First-principles data

Q: What does HSE06 hybrid DFT give for triclinic Ru7SSi8 (P1) (dopants close together) (remark: doubtful: it includes the strain energy of another functional's geometry)?
A: The pair association energy (negative favors association) is -1.476 eV.

Task: estimate the r²SCAN+rVV10 result for bromine replacing chlorine (2-fold site) in triclinic H4CdCN2OCl2 (P-1) (site fraction 1/8).
Answer: energy of substitution 0.34 eV

Task: estimate the PET-MAD-S 1.6 (machine-learned potential) result for a neutral vacancy on the silicon sublattice (next to 4 Ge) in tetragonal Si4CGe3 (P-4m2) (64-atom cell, chemical potentials of the pure elements).
Answer: defect formation energy 1.52 eV

Q: What does DFT (PBEsol) give for trigonal BiSrCsBr6 (P312)?
A: The cell length a is 7.646 Å, the cell parameter along the c axis is 7.765 Å, the ρ is 3.839 g cm⁻³, the mean nearest-neighbour distance is 2.962 Å and the smallest interatomic separation is 2.862 Å.

Task: estimate the HSE06 hybrid DFT result for a neutral fluorine interstitial in monoclinic K4H2ClBr (P2/m) (cell size N_atoms = 32) (remark: doubtful: the result may have an error that comes from the set-up or the analysis).
Answer: largest local spin magnetic moment μ_spin 0.025 μ_B

Task: estimate the r²SCAN+SOC result for a neutral Pt vacancy (next to 8 Al and 2 Cu) in IrPt2CuAl8 (C222) (36-atom cell).
Answer: DOS within ~0.4 eV of E_F 0.382 states/eV per atom

Q: What does DFT (PBEsol) give for orthorhombic MoTi3Si4 (Cmc2_1)?
A: The Debye temperature from elastic wave velocities is 609.1 K.

Q: What does r2SCAN meta-GGA give for tetragonal SnAg2BeTe4 (I-4)?
A: The theoretical band gap E_g is 0.65 eV.